First-principles data

When a (010)-oriented CFe2Si2Tb2 surface (C2/m) (7.8 Å thick film) is calculated with DFT (PBEsol), the specific surface energy is 2.44 J/m^2. We ran rev-vdW-DF2 on La2Mg3Pd2 (C2/m) (remark: doubtful: it includes the strain energy of another functional's geometry) and found that its heat of formation is -0.54 eV/atom.